Computed values

RPA@r2SCAN predicts that Ru2CoNiAl4 (Cmmm) has an alloy formation enthalpy from the P4/mmm parent compounds RuCoAl₂ and RuNiAl₂ of -8.585 meV/atom.